Simulation summary

Q: What does HSE06 give for Ge substituting for Ta in KTaO3 (space group Pm-3m) (1 in 7) (remark: doubtful: it includes the strain energy of another functional's geometry)?
A: The substitution energy is 8.09 eV.

Task: estimate the HSE06 result for Pb substituting for Sc in Sc6TeO12 (space group R-3) (1 in 12).
Answer: substitution energy 8.67 eV

Q: What does r2SCAN+SOC give for the Ge_In defect (site 3 of 7) in In7NP6 (space group #8) (1/21 substitution) (remark: doubtful: it includes the strain energy of another functional's geometry)?
A: The substitution energy is 1.10 eV.

Task: estimate the PBEsol result for the Br_S defect (site 3 of 3) in Rb2Ag4S3 (space group #12) (1/12 substitution).
Answer: substitution energy -0.11 eV

Task: estimate the r2SCAN+D3(BJ) result for the F_O defect (site 2 of 3) in HgZn3O4 (space group #31) (1/16 substitution) (remark: doubtful).
Answer: substitution energy -1.00 eV

Q: What does PET-OMat-S (machine-learned potential) give for the Bi_Sn defect in PtCuZn3Sn2 (space group #194) (1/12 substitution)?
A: The substitution energy is 0.62 eV.

Task: estimate the PBEsol result for the S_Se defect in MgCdZn2Se4 (space group #121) (1/16 substitution).
Answer: substitution energy -0.26 eV

Task: estimate the HSE06 result for the Se_Te defect in TiSnTe4 (space group #82) (1/32 substitution).
Answer: substitution energy -0.51 eV